Simulation summary

Q: What does scalar-relativistic r²SCAN give for an isolated pair of neutral Br and Nb atoms (lowest electronic state found, relative to the separate atoms) (remark: not checked against measurements)?
A: The interaction energy (0.3 Å apart) is 9037.2 eV, the interaction energy (0.35 Å apart) is 6038.9 eV, the interaction energy (0.4 Å apart) is 4202.7 eV, the interaction energy (0.45 Å apart) is 3056.2 eV, the interaction energy (0.5 Å apart) is 2221.8 eV and the interaction energy (0.6 Å apart) is 1184.0 eV.

Q: What does scalar-relativistic MP2 give for the Fe + Re system (two neutral atoms in free space) (lowest electronic state found, relative to the separate atoms) (remark: not checked against measurements; lacks spin-orbit coupling, which matters here; less sure, as one determinant describes the pair poorly)?
A: The interaction energy (1.8 Å apart) is 0.706 eV.

Task: estimate the scalar-relativistic ωB97M-V result for the Rb + Cd system (two neutral atoms in free space) (lowest electronic state found, relative to the separate atoms) (remark: not checked against measurements).
Answer: interaction energy (3.5 Å apart) 0.007 eV

Q: What does scalar-relativistic r²SCAN give for the Sr + Os system (two neutral atoms in free space) (lowest electronic state found, relative to the separate atoms) (remark: not checked against measurements)?
A: The interaction energy (0.8 Å apart) is 607.5 eV, the interaction energy (0.9 Å apart) is 369.2 eV and the interaction energy (1 Å apart) is 226.0 eV.

Task: estimate the scalar-relativistic ωB97M-V result for the Ar + Co system (two neutral atoms in free space) (lowest electronic state found, relative to the separate atoms) (remark: not checked against measurements).
Answer: interaction energy (0.5 Å apart) 936.4 eV, interaction energy (0.6 Å apart) 524.5 eV, interaction energy (0.7 Å apart) 286.8 eV, interaction energy (0.8 Å apart) 165.1 eV, interaction energy (0.9 Å apart) 101.4 eV and interaction energy (1 Å apart) 65.80 eV

Q: What does scalar-relativistic CCSD(T) give for the He + Ca system (two neutral atoms in free space) (lowest electronic state found, relative to the separate atoms) (remark: not checked against measurements)?
A: The interaction energy (0.05 Å apart) is 8188.9 eV, the interaction energy (0.07 Å apart) is 5230.0 eV, the interaction energy (0.1 Å apart) is 3121.6 eV, the interaction energy (0.125 Å apart) is 2210.6 eV, the interaction energy (0.15 Å apart) is 1649.8 eV and the interaction energy (0.2 Å apart) is 1020.1 eV.

Q: What does scalar-relativistic PBE0 give for the S + Tc system (two neutral atoms in free space) (lowest electronic state found, relative to the separate atoms) (remark: not checked against measurements)?
A: The interaction energy (2 Å apart) is -4.325 eV.

Q: What does scalar-relativistic LDA give for the B + Ge system (two neutral atoms in free space) (lowest electronic state found, relative to the separate atoms) (remark: not checked against measurements)?
A: The interaction energy (0.8 Å apart) is 68.41 eV, the interaction energy (0.9 Å apart) is 43.09 eV, the interaction energy (1 Å apart) is 27.22 eV, the interaction energy (1.1 Å apart) is 16.81 eV, the interaction energy (1.2 Å apart) is 9.531 eV and the interaction energy (1.3 Å apart) is 4.461 eV.

Q: What does scalar-relativistic Hartree-Fock give for the Li + Kr system (two neutral atoms in free space) (lowest electronic state found, relative to the separate atoms) (remark: not checked against measurements)?
A: The interaction energy (1.4 Å apart) is 8.651 eV, the interaction energy (1.5 Å apart) is 6.014 eV, the interaction energy (1.6 Å apart) is 4.183 eV, the interaction energy (1.8 Å apart) is 2.058 eV, the interaction energy (2 Å apart) is 1.069 eV and the interaction energy (2.2 Å apart) is 0.616 eV.

Task: estimate the scalar-relativistic CCSD(T) result for the Ca + Ge system (two neutral atoms in free space) (lowest electronic state found, relative to the separate atoms) (remark: not checked against measurements).
Answer: interaction energy (1.1 Å apart) 71.31 eV, interaction energy (1.2 Å apart) 47.31 eV, interaction energy (1.3 Å apart) 31.64 eV, interaction energy (1.4 Å apart) 21.43 eV, interaction energy (1.5 Å apart) 14.72 eV and interaction energy (1.6 Å apart) 10.25 eV

Q: What does scalar-relativistic CCSD(T) give for the Cs + Pb system (two neutral atoms in free space) (lowest electronic state found, relative to the separate atoms) (remark: not checked against measurements)?
A: The interaction energy (0.45 Å apart) is 6652.5 eV, the interaction energy (0.5 Å apart) is 4849.7 eV, the interaction energy (0.6 Å apart) is 2720.0 eV, the interaction energy (0.7 Å apart) is 1593.3 eV, the interaction energy (0.8 Å apart) is 983.8 eV and the interaction energy (0.9 Å apart) is 622.9 eV.

Q: What does scalar-relativistic Hartree-Fock give for an isolated pair of neutral Cr and W atoms (lowest electronic state found, relative to the separate atoms) (remark: not checked against measurements)?
A: The interaction energy (0.7 Å apart) is 669.9 eV, the interaction energy (0.8 Å apart) is 376.2 eV and the interaction energy (0.9 Å apart) is 217.1 eV.

Q: What does scalar-relativistic MP2 give for the Al + Sn system (two neutral atoms in free space) (lowest electronic state found, relative to the separate atoms) (remark: not checked against measurements; the basis may hold a barely bound electron too tightly)?
A: The interaction energy (0.4 Å apart) is 2316.4 eV.

Task: estimate the scalar-relativistic CCSD(T) result for the Ar + Te system (two neutral atoms in free space) (lowest electronic state found, relative to the separate atoms) (remark: not checked against measurements).
Answer: interaction energy (0.9 Å apart) 249.5 eV, interaction energy (1 Å apart) 170.2 eV, interaction energy (1.1 Å apart) 117.6 eV, interaction energy (1.2 Å apart) 80.99 eV, interaction energy (1.3 Å apart) 55.30 eV and interaction energy (1.4 Å apart) 37.51 eV

Q: What does scalar-relativistic MP2 give for an isolated pair of neutral Ne and Se atoms (lowest electronic state found, relative to the separate atoms) (remark: not checked against measurements)?
A: The interaction energy (1.6 Å apart) is 4.526 eV, the interaction energy (1.8 Å apart) is 2.732 eV, the interaction energy (2 Å apart) is 1.671 eV, the interaction energy (2.2 Å apart) is 0.839 eV, the interaction energy (2.4 Å apart) is 0.409 eV and the interaction energy (2.6 Å apart) is 0.192 eV.

Task: estimate the scalar-relativistic MP2 result for the Al + Rb system (two neutral atoms in free space) (lowest electronic state found, relative to the separate atoms) (remark: not checked against measurements).
Answer: interaction energy (1.2 Å apart) 51.80 eV, interaction energy (1.3 Å apart) 36.24 eV, interaction energy (1.4 Å apart) 25.46 eV, interaction energy (1.5 Å apart) 18.05 eV, interaction energy (1.6 Å apart) 12.96 eV and interaction energy (1.8 Å apart) 6.943 eV

Task: estimate the scalar-relativistic PBE0 result for the P + Ba system (two neutral atoms in free space) (lowest electronic state found, relative to the separate atoms) (remark: not checked against measurements).
Answer: interaction energy (2 Å apart) 0.664 eV, interaction energy (2.2 Å apart) -1.286 eV and interaction energy (2.4 Å apart) -2.015 eV

Task: estimate the scalar-relativistic PBE0 result for the Be + Si system (two neutral atoms in free space) (lowest electronic state found, relative to the separate atoms) (remark: not checked against measurements).
Answer: interaction energy (1.2 Å apart) 11.06 eV, interaction energy (1.3 Å apart) 7.277 eV, interaction energy (1.4 Å apart) 4.541 eV, interaction energy (1.5 Å apart) 2.337 eV, interaction energy (1.6 Å apart) 0.725 eV and interaction energy (1.8 Å apart) -1.014 eV

Q: What does scalar-relativistic PBE0 give for an isolated pair of neutral Ni and Br atoms (lowest electronic state found, relative to the separate atoms) (remark: not checked against measurements)?
A: The interaction energy (1.2 Å apart) is 36.81 eV, the interaction energy (1.3 Å apart) is 21.94 eV, the interaction energy (1.4 Å apart) is 12.45 eV, the interaction energy (1.5 Å apart) is 6.327 eV, the interaction energy (1.6 Å apart) is 2.385 eV and the interaction energy (1.8 Å apart) is -1.681 eV.

Task: estimate the scalar-relativistic CCSD(T) result for the Zr + Sb system (two neutral atoms in free space) (lowest electronic state found, relative to the separate atoms) (remark: not checked against measurements).
Answer: interaction energy (0.9 Å apart) 376.0 eV, interaction energy (1 Å apart) 244.9 eV, interaction energy (1.1 Å apart) 164.3 eV, interaction energy (1.2 Å apart) 111.8 eV, interaction energy (1.3 Å apart) 75.75 eV and interaction energy (1.4 Å apart) 51.26 eV

Task: estimate the scalar-relativistic LDA result for the Na + Kr system (two neutral atoms in free space) (lowest electronic state found, relative to the separate atoms) (remark: not checked against measurements).
Answer: interaction energy (3 Å apart) 0.018 eV, interaction energy (3.25 Å apart) -0.018 eV and interaction energy (3.5 Å apart) -0.034 eV

Task: estimate the scalar-relativistic CCSD(T) result for the K + La system (two neutral atoms in free space) (lowest electronic state found, relative to the separate atoms) (remark: not checked against measurements).
Answer: interaction energy (1 Å apart) 186.2 eV, interaction energy (1.1 Å apart) 127.2 eV, interaction energy (1.2 Å apart) 87.85 eV, interaction energy (1.3 Å apart) 62.58 eV, interaction energy (1.4 Å apart) 44.94 eV and interaction energy (1.5 Å apart) 32.59 eV

Q: What does scalar-relativistic MP2 give for the B + Ta system (two neutral atoms in free space) (lowest electronic state found, relative to the separate atoms) (remark: not checked against measurements; lacks spin-orbit coupling, which matters here; less sure, as one determinant describes the pair poorly)?
A: The interaction energy (1.3 Å apart) is 6.589 eV and the interaction energy (1.4 Å apart) is 2.447 eV.

Task: estimate the scalar-relativistic ωB97M-V result for the Na + Re system (two neutral atoms in free space) (lowest electronic state found, relative to the separate atoms) (remark: not checked against measurements).
Answer: interaction energy (0.6 Å apart) 655.5 eV, interaction energy (0.7 Å apart) 377.1 eV and interaction energy (0.8 Å apart) 231.5 eV

Q: What does scalar-relativistic PBE0 give for the Cd + Hg system (two neutral atoms in free space) (lowest electronic state found, relative to the separate atoms) (remark: not checked against measurements)?
A: The interaction energy (0.9 Å apart) is 503.5 eV, the interaction energy (1 Å apart) is 323.1 eV, the interaction energy (1.1 Å apart) is 210.4 eV, the interaction energy (1.2 Å apart) is 139.2 eV, the interaction energy (1.3 Å apart) is 93.06 eV and the interaction energy (1.4 Å apart) is 61.91 eV.

Task: estimate the scalar-relativistic PBE0 result for the isolated neutral Ta–Ta diatomic system (lowest electronic state found, relative to the separate atoms) (remark: not checked against measurements).
Answer: interaction energy (0.4 Å apart) 10111.7 eV, interaction energy (0.45 Å apart) 7047.1 eV, interaction energy (0.5 Å apart) 4955.9 eV, interaction energy (0.6 Å apart) 2515.7 eV, interaction energy (0.7 Å apart) 1342.9 eV and interaction energy (0.8 Å apart) 753.4 eV

Q: What does scalar-relativistic PBE0 give for the Br + Pb system (two neutral atoms in free space) (lowest electronic state found, relative to the separate atoms) (remark: not checked against measurements)?
A: The interaction energy (0.8 Å apart) is 655.0 eV, the interaction energy (0.9 Å apart) is 404.2 eV and the interaction energy (1 Å apart) is 253.7 eV.

Q: What does scalar-relativistic PBE0 give for an isolated pair of neutral Mn and Cs atoms (lowest electronic state found, relative to the separate atoms) (remark: not checked against measurements)?
A: The interaction energy (2.2 Å apart) is 2.367 eV, the interaction energy (2.4 Å apart) is 1.462 eV, the interaction energy (2.6 Å apart) is 0.910 eV, the interaction energy (2.8 Å apart) is 0.557 eV, the interaction energy (3 Å apart) is 0.343 eV and the interaction energy (3.25 Å apart) is 0.216 eV.

Task: estimate the scalar-relativistic LDA result for the Pb + Bi system (two neutral atoms in free space) (lowest electronic state found, relative to the separate atoms) (remark: not checked against measurements; lacks spin-orbit coupling, which matters here).
Answer: interaction energy (2 Å apart) 3.010 eV, interaction energy (2.2 Å apart) -0.945 eV, interaction energy (2.4 Å apart) -2.506 eV and interaction energy (2.6 Å apart) -3.101 eV

Task: estimate the scalar-relativistic ωB97M-V result for the Al + S system (two neutral atoms in free space) (lowest electronic state found, relative to the separate atoms) (remark: not checked against measurements).
Answer: interaction energy (0.9 Å apart) 82.05 eV, interaction energy (1 Å apart) 55.82 eV, interaction energy (1.1 Å apart) 37.73 eV, interaction energy (1.2 Å apart) 24.46 eV, interaction energy (1.3 Å apart) 14.66 eV and interaction energy (1.4 Å apart) 7.648 eV

Q: What does scalar-relativistic Hartree-Fock give for an isolated pair of neutral N and Fe atoms (lowest electronic state found, relative to the separate atoms) (remark: not checked against measurements)?
A: The interaction energy (0.4 Å apart) is 750.2 eV, the interaction energy (0.45 Å apart) is 542.0 eV, the interaction energy (0.5 Å apart) is 391.0 eV, the interaction energy (0.6 Å apart) is 201.1 eV, the interaction energy (0.7 Å apart) is 106.7 eV and the interaction energy (0.8 Å apart) is 59.56 eV.

Task: estimate the scalar-relativistic PBE0 result for the isolated neutral Hf–Hf diatomic system (lowest electronic state found, relative to the separate atoms) (remark: not checked against measurements).
Answer: interaction energy (0.4 Å apart) 9848.6 eV, interaction energy (0.45 Å apart) 6837.5 eV, interaction energy (0.5 Å apart) 4832.3 eV, interaction energy (0.6 Å apart) 2473.1 eV, interaction energy (0.7 Å apart) 1318.6 eV and interaction energy (0.8 Å apart) 742.8 eV